Calculated properties

At the r²SCAN+rVV10 level, lone Y atom on a substrate-free pristine GaS single layer (adsorption minimum, periodically repeated 64-atom sheet) shows a highest filled level relative to the vacuum (on the atom's side) of -4.03 eV and a lowest empty level relative to the vacuum (on the atom's side) of -3.26 eV.
At the r²SCAN+rVV10 level, the reaction Si-N + H2 → Si-H + H-N of one molecule with one Si-N bond in H-containing amorphous SiOCN (11 at.% H, simulated as Si40O40N18C10H14) (min. found across such bonds) (remark: this method missed its lab check on reaction energies; the glass is a bond-switching model) shows a reaction energy (from the free gas and the empty glass, negative if favourable) of -0.27 eV.
According to r2SCAN, Si (Fd-3m) (in shear on (110) along [001], other stresses relaxed) (remark: this method missed its lab check) has an ideal shear strength (first peak of the true stress) of 19.2 GPa and a ratio of the ideal strength to the shear modulus of 0.233.
At the r²SCAN+rVV10 level, tetragonal (P42/nmc) ZrO2 co-doped with Gd on 6.25% and Ti on 3.12% of the cation sites, with compensating vacancies on 1.56% of the O sites (no applied stress, one SQS realization with cell contents Zr29Gd2TiO63) shows a volume per cation site of 33.73 Å³.